DFT results

Within PBEsol on HSE06 geometries, a pair made of a N-for-O substitution and a F-for-O substitution in m-HfO2 (charge -1, spin 1/2, on the O site with 4 Hf at a mean 2.20 Å and the O site with 3 Hf at a mean 2.08 Å, about C1 symmetry, nucleus: Hf with 7 O at 2.05 to 2.23 Å, 3.38 Å from the atom with the most spin) (remark: hardly checked against measurements for such a metal; the orbital term is left out, and may be large; the isotropic part lacks core polarization) is found to have an isotropic hyperfine coupling constant of ¹⁷⁷Hf of 14.6 MHz and a ¹⁷⁷Hf anisotropic hyperfine parameter b (A∥ = a + 2b) of -1.18 MHz.